First-principles data

Within r²SCAN+rVV10, rhombohedral CrTi<sub>3</sub>S<sub>8</sub> (#166) is found to have an elastic stiffness C11 of 126 GPa, an elastic stiffness C12 of 26.9 GPa, an elastic stiffness C13 of 22.4 GPa, an elastic stiffness C33 of 31.3 GPa, an elastic stiffness C44 of 4.4 GPa and an elastic stiffness C14 of 0.6 GPa.